1. single Sn adatom on clean AlN(101̄0): transition-state theory on r2SCAN+rVV10 (remark: this method missed its lab check on barriers; assumes that the spin changes freely along the path) single-path hopping rate in the most favorable direction at 25 °C 8.3e+07 s⁻¹, single-path hopping rate in the most favorable direction at 100 °C 6.9e+08 s⁻¹, single-path hopping rate in the most favorable direction at 250 °C 7.8e+09 s⁻¹, single-path hopping rate in the most favorable direction at 400 °C 3e+10 s⁻¹
2. a single Pb adatom on Ru(0001), with a full layer of H in fcc hollows: transition-state theory on RPBE (remark: the same calculation in r2SCAN+rVV10 missed its lab check on barriers; the prefactor is assumed, and may be tenfold off; only a scale, as the barrier is under 3 kT) single-path hopping rate in the most favorable direction at 25 °C 9.6e+11 s⁻¹, single-path hopping rate in the most favorable direction at 100 °C 1.7e+12 s⁻¹, single-path hopping rate in the most favorable direction at 250 °C 3.8e+12 s⁻¹, single-path hopping rate in the most favorable direction at 400 °C 6.1e+12 s⁻¹
3. one adsorbed Zn atom on an Mo(100) substrate: transition-state theory on PBEsol (remark: the same calculation in r2SCAN+rVV10 missed its lab check on barriers) single-path hopping rate in the most favorable direction at 25 °C 0.048 s⁻¹, single-path hopping rate in the most favorable direction at 100 °C 31 s⁻¹, single-path hopping rate in the most favorable direction at 250 °C 51000 s⁻¹, single-path hopping rate in the most favorable direction at 400 °C 3e+06 s⁻¹
4. single H adatom on clean NiAl(110): transition-state theory on rev-vdW-DF2 with r2SCAN+rVV10's prefactor (remark: the same calculation in r2SCAN+rVV10 missed its lab check on barriers) single-path hopping rate in the most favorable direction at 25 °C 4e+09 s⁻¹, single-path hopping rate in the most favorable direction at 100 °C 2e+10 s⁻¹, single-path hopping rate in the most favorable direction at 250 °C 1.3e+11 s⁻¹, single-path hopping rate in the most favorable direction at 400 °C 3.7e+11 s⁻¹
5. a single Y adatom on Pt(111): transition-state theory on PBEsol with r2SCAN+rVV10's prefactor (remark: the same calculation in r2SCAN+rVV10 missed its lab check on barriers) single-path hopping rate in the most favorable direction at 25 °C 4.6e+09 s⁻¹, single-path hopping rate in the most favorable direction at 100 °C 1.6e+10 s⁻¹, single-path hopping rate in the most favorable direction at 250 °C 6.3e+10 s⁻¹
6. isolated Ni adatom on Cu(100) under 1.5% biaxial tensile strain: transition-state theory on PBEsol with r2SCAN+rVV10's prefactor (remark: not checked against measurements) single-path hopping rate in the most favorable direction at 25 °C 0.0018 s⁻¹, single-path hopping rate in the most favorable direction at 100 °C 2.1 s⁻¹, single-path hopping rate in the most favorable direction at 250 °C 6700 s⁻¹, single-path hopping rate in the most favorable direction at 400 °C 590000 s⁻¹
7. one adsorbed Al atom on an W(211) substrate: transition-state theory on RPBE with PBEsol's prefactor (remark: the same calculation in r2SCAN+rVV10 missed its lab check on barriers) single-path hopping rate in the most favorable direction at 25 °C 230000 s⁻¹, single-path hopping rate in the most favorable direction at 100 °C 6.7e+06 s⁻¹, single-path hopping rate in the most favorable direction at 250 °C 3.1e+08 s⁻¹, single-path hopping rate in the most favorable direction at 400 °C 2.6e+09 s⁻¹
8. one adsorbed Al atom on an Zr(0001) substrate: transition-state theory on RPBE with PBEsol's prefactor (remark: the same calculation in r2SCAN+rVV10 missed its lab check on barriers; the program warned about an electronic state; the slab's magnetism may be an artefact; only a scale, as the barrier is under 3 kT) single-path hopping rate in the most favorable direction at 250 °C 2e+11 s⁻¹, single-path hopping rate in the most favorable direction at 400 °C 3.9e+11 s⁻¹
9. single Bi adatom on monolayer MoTe₂: transition-state theory on rev-vdW-DF2 with r2SCAN+rVV10's prefactor (remark: the same calculation in r2SCAN+rVV10 missed its lab check on barriers; a closer site of lower spin may have been missed; only a scale, as the barrier is under 3 kT) single-path hopping rate in the most favorable direction at 25 °C 4.5e+10 s⁻¹, single-path hopping rate in the most favorable direction at 100 °C 7.6e+10 s⁻¹, single-path hopping rate in the most favorable direction at 250 °C 1.4e+11 s⁻¹, single-path hopping rate in the most favorable direction at 400 °C 2e+11 s⁻¹
10. lone Ag adatom on Cl/Si(111) with every first-layer Si atom bearing one Cl: transition-state theory on rev-vdW-DF2 with r2SCAN+rVV10's prefactor (remark: the same calculation in r2SCAN+rVV10 missed its lab check on barriers; only a scale, as the barrier is under 3 kT) single-path hopping rate in the most favorable direction at 250 °C 1.4e+11 s⁻¹, single-path hopping rate in the most favorable direction at 400 °C 2.5e+11 s⁻¹
11. single Co adatom on monolayer h-BN under 1.5% of biaxial tension: transition-state theory on r2SCAN+rVV10 (remark: this method missed its lab check on barriers) single-path hopping rate in the most favorable direction at 25 °C 1.3e+10 s⁻¹, single-path hopping rate in the most favorable direction at 100 °C 4e+10 s⁻¹, single-path hopping rate in the most favorable direction at 250 °C 1.4e+11 s⁻¹
12. isolated Ti adatom on Ni(111) under 1.5% biaxial compressive strain: transition-state theory on RPBE (remark: not checked against measurements) single-path hopping rate in the most favorable direction at 25 °C 4.4e+10 s⁻¹, single-path hopping rate in the most favorable direction at 100 °C 1e+11 s⁻¹
13. tantalum adatom on vanadium (110): transition-state theory on RPBE with PBEsol's prefactor (remark: the same calculation in r2SCAN+rVV10 missed its lab check on barriers; the program warned about an electronic state; the slab's magnetism may be an artefact) single-path hopping rate in the most favorable direction at 25 °C 2.9e+08 s⁻¹, single-path hopping rate in the most favorable direction at 100 °C 1.5e+09 s⁻¹, single-path hopping rate in the most favorable direction at 250 °C 1e+10 s⁻¹, single-path hopping rate in the most favorable direction at 400 °C 3e+10 s⁻¹
14. isolated Ag adatom on Ir(111) under 3% biaxial compressive strain: transition-state theory on r2SCAN+rVV10 (remark: not checked against measurements; only a scale, as the barrier is under 3 kT) single-path hopping rate in the most favorable direction at 100 °C 6.7e+10 s⁻¹, single-path hopping rate in the most favorable direction at 250 °C 1.6e+11 s⁻¹, single-path hopping rate in the most favorable direction at 400 °C 2.5e+11 s⁻¹
15. single Co adatom on a 1-ML pseudomorphic Ir overlayer on Rh(111): transition-state theory on r2SCAN+rVV10 with PBEsol's prefactor (remark: not checked against measurements; the program warned about an electronic state; the slab's magnetism may be an artefact; the added element's arrangement is assumed) single-path hopping rate in the most favorable direction at 25 °C 2.1e+09 s⁻¹, single-path hopping rate in the most favorable direction at 100 °C 9.4e+09 s⁻¹, single-path hopping rate in the most favorable direction at 250 °C 5.1e+10 s⁻¹, single-path hopping rate in the most favorable direction at 400 °C 1.3e+11 s⁻¹
16. a single Ag adatom on diamond(111), with one H on each top C atom: transition-state theory on r2SCAN+rVV10 (remark: this method missed its lab check on barriers; a barrier under about 0.01 eV isn't resolved; the search for paths was incomplete; a saddle lies slightly off the traced path; the prefactor is assumed, and may be tenfold off; only a scale, as the barrier is under 3 kT) single-path hopping rate in the most favorable direction at 25 °C 4.9e+12 s⁻¹, single-path hopping rate in the most favorable direction at 100 °C 6.5e+12 s⁻¹, single-path hopping rate in the most favorable direction at 250 °C 9.5e+12 s⁻¹, single-path hopping rate in the most favorable direction at 400 °C 1.3e+13 s⁻¹